Computed values

Formula	Case	Method	Remark	Result
H-terminated Ge(100)-(2×1) with one H per dimer atom	reaction Ge-H* + GaMe3 → Ge-Me* + GaHMe2 (ligand's swap with surface hydrogen), lateral cell area of 1.28 nm²	RPBE//r2SCAN+rVV10	not checked against measurements	surface reaction barrier from the adsorbed reactant, E_act 1.24 eV; ΔE‡ measured from the infinitely separated reactants 1.61 eV; Eb,rev referenced to the adsorbed products 1.04 eV; overall energy barrier including desorption (largest rise from any state to a later one) 1.61 eV
(0001) surface of β-Si₃N₄ covered with NH₂ (6.0 nm⁻²) and NH (6.0 nm⁻²)	reaction Si-N-H* + Ti(NMe2)4 → Si-N-Ti(NMe2)3* + HNMe2 (next cycle's ligand exchange; following N-H* + SiCl4 → N-SiCl3* + HCl and then N-SiCl3* + NH3 → N-SiCl2(NH2)* + HCl and then N-SiCl2(NH2)* + NH3 → N-SiCl(NH2)2* + HCl and then N-SiCl(NH2)2* + NH3 → N-Si(NH2)3* + HCl; the grafted Si is bonded to one NH of the surface), lateral cell size 1.50 nm²	r2SCAN+rVV10	this method missed its lab check on barriers	E(TS) − E(adsorbed reactants) 0.65 eV; energy of the activated complex with the isolated reactants taken as zero -0.10 eV; reverse activation barrier Ea,r with respect to the adsorbed products 0.29 eV